Simulation summary

We ran r2SCAN+rVV10 with HSE06 band edges on Fm-3m CaO(100)/C2/m Gd3BiO3(20-1) (remark: 4f levels left out) and found that its valence-band edge of CaO above that of Gd3BiO3 is -4.09 eV and its conduction-band edge of CaO above that of Gd3BiO3 is 0.602 eV.